DFT results

With MS2, we obtain for C2NTa3W3 in P3 a D(E) averaged from about 0.2 eV below to about 0.2 eV above EF of 0.389 states/eV per atom.
With PBEsol, we obtain for AsCr2 in P4/nmm (remark: doubtful) a D(E) averaged from about 0.2 eV below to about 0.2 eV above EF of 0.698 states/eV per atom, a spin polarization near the Fermi level of -38.31 % and a maximum site-projected spin moment of 1.347 μ_B. In experiments on AsCr2 (P4/nmm), the ordered moment is 0.4 μB (Cu2Sb type, for Cr, site M(I)).
Calculations on Ag5HfSn2 in Pmm2 (+1% biaxial strain in the (100) plane) with PBEsol yield a D(E) averaged from about 0.2 eV below to about 0.2 eV above EF of 0.423 states/eV per atom, an E(ε) − E(0) of 1.743 meV atom⁻¹ and a mean biaxial stress (tension positive) of 1.459 GPa.
Calculations on N4Nb3V in R-3m with r2SCAN yield a D(E) averaged from about 0.2 eV below to about 0.2 eV above EF of 0.594 states/eV per atom.
With PBEsol, we obtain for Cu2NiZn in P4/mmm (-1.6% biaxial strain in the (001) plane) a D(E) averaged from about 0.2 eV below to about 0.2 eV above EF of 0.279 states/eV per atom, a Fermi-surface average of vF of 6.417 10⁵ m/s, an E(ε) − E(0) of 4.259 meV atom⁻¹ and a mean biaxial stress (tension positive) of -3.802 GPa.
Calculations on Fe3Co2Pt in P4/mmm with WC yield a D(E) averaged from about 0.2 eV below to about 0.2 eV above EF of 0.680 states/eV per atom, a spin polarization near the Fermi level of -54.03 % and a maximum site-projected spin moment of 2.822 μ_B.
Calculations on CFeO2Sr in P4/mmm (-4.5% uniaxial strain along [001], other dimensions held) with PBEsol yield a D(E) averaged from about 0.2 eV below to about 0.2 eV above EF of 0.347 states/eV per atom, a spin polarization near the Fermi level of -7.44 %, a maximum site-projected spin moment of 1.717 μ_B and a stress along the uniaxial loading direction (positive for tension) of -22.93 GPa.
Calculations on BCV in P-6m2 with RPBE yield a D(E) averaged from about 0.2 eV below to about 0.2 eV above EF of 0.623 states/eV per atom and a Fermi-surface average of vF of 4.499 10⁵ m/s.
With AM05, we obtain for Hf2Se6Ti in P-3m1 a D(E) averaged from about 0.2 eV below to about 0.2 eV above EF of 0.141 states/eV per atom.
Calculations on NV2 in I41/amd with revPBE yield a D(E) averaged from about 0.2 eV below to about 0.2 eV above EF of 0.883 states/eV per atom.
Calculations on AgTi2 in I4/mmm (-1.5% uniaxial strain along [110]) with LDA yield a D(E) averaged from about 0.2 eV below to about 0.2 eV above EF of 0.776 states/eV per atom, a Fermi-surface average of vF of 3.197 10⁵ m/s, an E(ε) − E(0) of 0.890 meV atom⁻¹ and a stress along the uniaxial loading direction (positive for tension) of -0.937 GPa.
Calculations on GaInNSb in Pmm2 with rSCAN (remark: doubtful) yield a D(E) averaged from about 0.2 eV below to about 0.2 eV above EF of 0.281 states/eV per atom.
With optB88-vdW, we obtain for CoGaHf in P-62m (-3% biaxial strain in the (10-10) plane) a D(E) averaged from about 0.2 eV below to about 0.2 eV above EF of 0.707 states/eV per atom, an E(ε) − E(0) of 24.21 meV atom⁻¹ and a mean biaxial stress (tension positive) of -8.937 GPa.
With SCAN, we obtain for hcp Rh in P63/mmc (at 4.5 GPa) a D(E) averaged from about 0.2 eV below to about 0.2 eV above EF of 1.554 states/eV per atom and a Fermi-surface average of vF of 4.062 10⁵ m/s.
With vdW-DF-cx, we obtain for MoRhIr2 in P3m1 (on the lattice of MoRhCo2) a D(E) averaged from about 0.2 eV below to about 0.2 eV above EF of 0.733 states/eV per atom and a Fermi-surface average of vF of 5.364 10⁵ m/s.
Calculations on C2Sc3Tl2V3 in P-4m2 (+1% biaxial strain in the (110) plane, other dimensions held) with LDA yield a D(E) averaged from about 0.2 eV below to about 0.2 eV above EF of 0.627 states/eV per atom, a spin polarization near the Fermi level of -1.77 % and a maximum site-projected spin moment of 1.225 μ_B.
With PBEsol, we obtain for RhCoPt2 in C2/m (-2% uniaxial strain along [001]) a D(E) averaged from about 0.2 eV below to about 0.2 eV above EF of 1.430 states/eV per atom, a Fermi-surface average of vF of 3.021 10⁵ m/s, a spin polarization near the Fermi level of -11.82 %, a maximum site-projected spin moment of 1.955 μ_B, an E(ε) − E(0) of 5.861 meV atom⁻¹ and a stress along the uniaxial loading direction (positive for tension) of -6.958 GPa.
Calculations on In2PTe in Imma (at 8 GPa) with PBEsol+D3(BJ) yield a D(E) averaged from about 0.2 eV below to about 0.2 eV above EF of 0.180 states/eV per atom.
With AM05, we obtain for AlAs3P2Sb4 in I-4m2 (on the lattice of In4AlP2As3) a D(E) averaged from about 0.2 eV below to about 0.2 eV above EF of 0.451 states/eV per atom.
Calculations on rocksalt AsSn in Fm-3m with BLYP yield a D(E) averaged from about 0.2 eV below to about 0.2 eV above EF of 0.389 states/eV per atom and a Fermi-surface average of vF of 12.76 10⁵ m/s.
Calculations on AlCTi2 MAX phase in P63/mmc (at 3 GPa) with PBEsol yield a D(E) averaged from about 0.2 eV below to about 0.2 eV above EF of 0.344 states/eV per atom.
With r2SCAN+rVV10, we obtain for GeSc2Se2Te2 in R3m a D(E) averaged from about 0.2 eV below to about 0.2 eV above EF of 0.607 states/eV per atom.
Calculations on HfS2Se2W in P-6m2 (on the lattice of WMoS2Se2) with LDA yield a D(E) averaged from about 0.2 eV below to about 0.2 eV above EF of 0.355 states/eV per atom.
Calculations on θ-NTa (at 3 GPa) with WC yield a D(E) averaged from about 0.2 eV below to about 0.2 eV above EF of 0.035 states/eV per atom.
Calculations on Ru3PtNiSi5 in P4mm with PBE (remark: doubtful) yield a D(E) averaged from about 0.2 eV below to about 0.2 eV above EF of 0.259 states/eV per atom.
With rev-vdW-DF2, we obtain for PdPtS2Te2 in Pm a D(E) averaged from about 0.2 eV below to about 0.2 eV above EF of 0.369 states/eV per atom.
Calculations on PtSSe3V in P3m1 (-1.5% biaxial strain in the (0001) plane) with PBE yield a D(E) averaged from about 0.2 eV below to about 0.2 eV above EF of 0.436 states/eV per atom, a spin polarization near the Fermi level of 73.14 % and a maximum site-projected spin moment of 1.665 μ_B.
Calculations on a sheet of CuZnPCl with PBE yield a D(E) averaged from about 0.2 eV below to about 0.2 eV above EF of 0.950 states/eV per atom, a spin polarization near the Fermi level of -57.97 %, an average in-plane Young's modulus of the sheet of 26.48 N/m and a maximum site-projected spin moment of 0.191 μ_B.
Calculations on N3P2Y5 in R-3m (on the lattice of Sc5N3P2) with PBE yield a D(E) averaged from about 0.2 eV below to about 0.2 eV above EF of 0.225 states/eV per atom.
Calculations on N5Nb2Ti2Zr in R3m with PBE yield a D(E) averaged from about 0.2 eV below to about 0.2 eV above EF of 0.397 states/eV per atom.
Calculations on Mo2Si4VZr in Pmm2 with WC yield a D(E) averaged from about 0.2 eV below to about 0.2 eV above EF of 0.593 states/eV per atom.
Calculations on Ni3PtSi4 in Pm (on the lattice of PtNi3Ge4) with AM05 yield a D(E) averaged from about 0.2 eV below to about 0.2 eV above EF of 0.310 states/eV per atom.